At the r2SCAN+rVV10 shifted to the HSE06 gap level, C₂₀H₁₆Cl₂O₄S₂ [P-1] shows a refractive index (589 nm, 41° from c) of 1.73, an index of refraction at 38° to the a-axis for a wavelength of 589 nm of 1.93 and a RI at 589 nm (vibration direction 27° from b) of 2.00.
At the r2SCAN+rVV10 shifted to the HSE06 gap level, MnYBaTe₄ [P2₁/m] shows a n(589 nm, E nearly ⊥ ac) of 1.82, a n(589 nm) nearly ⊥ ab of 3.37 and an index of refraction at 4° to the a-axis for a wavelength of 589 nm of 3.61.
At the r2SCAN shifted to the HSE06 gap level, Eu₂ZnB₂O₆ [C2/m] shows a nc(589 nm) of 1.95, a refractive index for 589 nm light polarised parallel to the b-axis of 1.97 and a refractive index at 589 nm normal to the bc plane of 2.07.
At the r2SCAN+rVV10 shifted to the HSE06 gap level, TbSeBr [Pmmn] shows a real part of the refractive index for E ∥ a at 589 nm of 2.34, a refractive index for 589 nm light polarised parallel to the b-axis of 2.49 and a nc(589 nm) of 2.22.
Experimentally, WZnO4 (P2/c) has a refractive index of 2.19 (single crystal, at 633 nm). According to r2SCAN shifted to the HSE06 gap, WZnO₄ [P2/c] has a refractive index for 589 nm light polarised parallel to the b-axis of 2.20, a refractive index (589 nm, 30° from c) of 2.30 and an index of refraction at 31° to the a-axis for a wavelength of 589 nm of 2.35.
At the r2SCAN shifted to the HSE06 gap level, Ba₈Al₁₀O₄₁B₁₂ [P-1] shows a refractive index (589 nm, 45° from c) of 1.63, an index of refraction at 31° to the a-axis for a wavelength of 589 nm of 1.66 and a RI at 589 nm (vibration direction 14° from b) of 1.68.
According to r2SCAN+rVV10 shifted to the HSE06 gap, Bi₂Na₂KCs₃ [P3m1] has a no(589 nm) of 3.12 and a nc(589 nm) of 3.40.
At the r2SCAN+rVV10 shifted to the HSE06 gap level, Li3Pm2YTe6 [C2/m] shows a refractive index n for 589 nm light polarised normal to (001) of 3.05, a refractive index for 589 nm light polarised parallel to the b-axis of 3.29 and a real part of the refractive index for E ∥ a at 589 nm of 3.29.
At the r2SCAN+rVV10 shifted to the HSE06 gap level, CoS₆F₂ [P-1] shows a real part of the refractive index for E ∥ a at 589 nm of 2.07, a RI at 589 nm (vibration direction 32° from b) of 2.43 and a refractive index (589 nm, 44° from c) of 2.62.
According to r2SCAN shifted to the HSE06 gap, RuMnTlO₆ [P312] has a no(589 nm) of 3.64 and a nc(589 nm) of 3.27.
At the r2SCAN shifted to the HSE06 gap level, PdPtF6 [P21/c] shows an index of refraction at 11° to the a-axis for a wavelength of 589 nm of 1.93, a refractive index (589 nm, 44° from c) of 1.95 and a refractive index for 589 nm light polarised parallel to the b-axis of 1.97.
According to r2SCAN shifted to the HSE06 gap, K₄W₂O₆S₂·3H₂O [C2/c] has a refractive index n for 589 nm light polarised normal to (001) of 1.72, a real part of the refractive index for E ∥ a at 589 nm of 1.79 and a refractive index for 589 nm light polarised parallel to the b-axis of 1.81.